## Rh2ZnSi2 (rhodium zinc silicide) (P4/mbm)
HSE results
softest optical mode frequency at q = 0 (negative if unstable): -43.33 cm-1

## Bi2Te3 (bismuth telluride) (P21/m)
HSE results
softest optical mode frequency at q = 0 (negative if unstable): 33.97 cm-1